Computed values

| Crystal | Case | Functional | Remark | ΔΔE_ads vs. clean surface (positive = weaker binding) [eV] |
|---|---|---|---|---|
| Ni(CH2CHCH2)Cp adsorbed on Si-terminated NiSi2(111) precovered with 7.8 Cl per nm² | 1.15 nm² cell | rev-vdW-DF2 | this method missed its lab check on clean surfaces; it binds differently on the clean surface | 1.05 |
| SiH3 adsorbed on Si-terminated CoSi2(111) precovered with 2.7 (Cp) per nm² | 1.49 nm² cell | r2SCAN+rVV10//rev-vdW-DF2 | the same calculation in rev-vdW-DF2 missed its lab check on clean surfaces; the search may have missed a lower arrangement of the layer; the clean surface's cell may differ in width | 0.51 |
| HCl adsorbed on the Al-terminated RuAl(100) surface pre-covered by 5.6 Cl nm⁻² | 1.07 nm² cell | r2SCAN+rVV10//rev-vdW-DF2 | the same calculation in rev-vdW-DF2 missed its lab check on clean surfaces; an adsorbed state may be short-lived; the search may have missed a lower arrangement of the layer; it binds differently on the clean surface | -0.54 |
| SiH3CH3 adsorbed on the I-precovered Si-terminated C54-TiSi2(111) surface (5.9 I/nm²) | 1.36 nm² cell | optB88-vdW//rev-vdW-DF2 | the same calculation in rev-vdW-DF2 missed its lab check on clean surfaces; the layer has a lower arrangement that the search missed; it binds differently on the clean surface | -0.02 |
| SiH2I2* on CsCl-structured RuSi(110), Ru/Si-terminated, precovered with 7.2 Cl nm⁻² | 0.97 nm² cell | rev-vdW-DF2 | this method missed its lab check on clean surfaces; the layer rearranges into a higher form than its reference, and a lower one may exist; an adsorbed state may be short-lived; it may split as it lands; it binds differently on the clean surface | 1.15 |
| atomic Co adsorbed on Al/Co-terminated CoAl(110) precovered with 4.4 AlCl per nm² | 0.91 nm² cell | RPBE//rev-vdW-DF2 | the same calculation in rev-vdW-DF2 missed its lab check on clean surfaces; may include the slab's own magnetism; the program warned about an electronic state | -0.02 |
| H2O adsorbate on Ru(0001) predosed with 0.6 p-cymene per square nanometre | 1.59 nm² cell, cymene: p-cymene | r2SCAN+rVV10//rev-vdW-DF2 | the same calculation in rev-vdW-DF2 missed its lab check on clean surfaces; the clean surface's cell may differ in width | 0.07 |
| SiH3SiHSiH3 adsorbed on Si-terminated Mo3Si(110) precovered with 8.9 Si per nm² | 1.35 nm² cell | RPBE//rev-vdW-DF2 | the same calculation in rev-vdW-DF2 missed its lab check on clean surfaces; an adsorbate has partly split | 0.89 |
| atomic H adsorbed on Mo(321) precovered with 1.2 ethylbenzene per nm² | 1.67 nm² cell, PhEt: ethylbenzene | optB88-vdW//rev-vdW-DF2 | the same calculation in rev-vdW-DF2 missed its lab check on clean surfaces; the clean surface's cell may differ in width | -0.02 |
| adsorbed (CH3)2NNH2 on Me-amd-precovered (2.5 nm⁻²) Rh(111) | 1.57 nm² cell, Me-amd: N,N'-dimethylacetamidinate | rev-vdW-DF2 | this method missed its lab check on clean surfaces; the clean surface's cell may differ in width | 0.70 |
| SiH3SiH2SiH2 adsorbed on Si-terminated IrSi(011) (axes b < a < c) precovered with 4.4 PF3 per nm² | 1.57 nm² cell | rev-vdW-DF2 | this method missed its lab check on clean surfaces; an adsorbate has partly split; an adsorbed state may be short-lived | 1.54 |
| Al(C2H5)3 on Al/Sc-terminated Al3Sc(111) with preadsorbed Cp (2.5 nm⁻²) | 2.03 nm² cell | r2SCAN+rVV10//rev-vdW-DF2 | the same calculation in rev-vdW-DF2 missed its lab check on clean surfaces; the surface itself rearranges; the clean surface's cell may differ in width | 0.35 |
| Ni(dmap)2 adsorbed on Ni/Si-terminated NiSi(111) precovered with 7.8 Ni per nm² | 1.54 nm² cell, dmap: 1-dimethylamino-2-propoxide | r2SCAN+rVV10//rev-vdW-DF2 | the same calculation in rev-vdW-DF2 missed its lab check on clean surfaces; an adsorbed state may be short-lived; the clean surface was searched harder than the layer; it binds differently on the clean surface | 1.44 |
| H(ads) on Ir(211) precovered with C5H5 at 2.2 groups/nm² | 1.82 nm² cell | RPBE//rev-vdW-DF2 | the same calculation in rev-vdW-DF2 missed its lab check on clean surfaces; the clean surface's cell may differ in width | 0.20 |
| Co(iPr-dad)2 adsorbed on Co/Si-terminated CoSi(100) precovered with 5.1 Cl per nm² | 1.56 nm² cell, iPr-dad: 1,4-diisopropyl-1,4-diazabutadiene | optB88-vdW//rev-vdW-DF2 | the same calculation in rev-vdW-DF2 missed its lab check on clean surfaces; it binds differently on the clean surface | 0.01 |
| CH adsorbate on a tetragonal WSi2(112) slab with Si termination and a pre-existing Cl adlayer of 4.8 atoms nm⁻² | 1.24 nm² cell | optB88-vdW//rev-vdW-DF2 | the same calculation in rev-vdW-DF2 missed its lab check on clean surfaces; the surface itself rearranges | 0.02 |